Calculations on a (010)-oriented surface of orthorhombic TiGeO4 (space group Cmmm, No. 65) (9.8 Å thick film) with r2SCAN meta-GGA yield a mean distance to the nearest neighbour of 1.881 Å, a distance between the film's outermost nuclei of 8.906 Å and a shortest distance between two atoms of 1.808 Å.
With SevenNet-0 (machine-learned potential), we obtain for L10 CoPd a volume of 13.4 Å³ per atom.
With DFT (PBE), we obtain for In substituting for Al (next to 1 N) in GaAl3N3P (space group P3m1) (1 in 12) a density of states within about 0.4 eV of the Fermi level of 0.093 states/eV per atom.
With DFT (PBE), we obtain for a (100)-oriented surface of monoclinic CoNiB2 (cobalt nickel boride) (space group P2_1/m, No. 11) (3.7 Å thick film) (remark: doubtful: it includes the strain energy of another functional's geometry) a surface energy of 2.71 J/m².